Calculated properties

Crystal; Symmetry; System; Method; D(E) averaged from about 0.2 eV below to about 0.2 eV above EF [states/eV per atom]
NbRh2Al3(110); P4/mmm, no. 123; 10.4 Å slab; HSEsol+SOC; 0.449